Crystal, Symmetry, Case, Method, Remark, Result
Pd4Pt4Si, "Cm, no. 8", -, SOGGA, -, cell volume per atom 14.3 A^3/atom
MgYAl, "P63/mmc, no. 194", "(10-10) face, d_slab = 13.1 Å", r2SCAN+SOC, doubtful: it includes the strain energy of another functional's geometry, specific surface energy 1.49 J m⁻²
TiRh4Zn2Ga, "P4/mmm, no. 123", -, r2SCAN, -, DOS within ~0.4 eV of EF 0.239 states/eV per atom
FeGe2, "I4/mcm, no. 140", "antimony dopant on an iron site, 1 of 8 replaced", r2SCAN+rVV10, doubtful: it includes the strain energy of another functional's geometry, substitution energy 2.92 eV
TiCuAl6, "P4/mmm, no. 123", "neutral titanium on the copper site, 32-atom host supercell, chemical potentials taken from the elemental phases", PET-OMat-S (machine-learned potential), -, E_form -1.46 eV
CsH, "P-6m2, no. 187", "neutral cesium vacancy, supercell size: 36 atoms", MGGAC, "doubtful: the moment doesn't fit the electron count, so bands are partly filled on this k-mesh", total spin moment ms of the cell 0.744 Bohr magnetons; largest local spin magnetic moment μ_spin 0.024 Bohr magnetons
Au3Cu2In, "Cmmm, no. 65", "(010) face, d_slab = 19.4 Å", r2SCAN+SOC, -, theoretical E_gap 0.00 eV
fluorite-type PtAl2, Fm-3m, "Mo substituting for Pt, 1 in 16", r2SCAN, -, DOS within ~0.4 eV of EF 0.383 states/eV per atom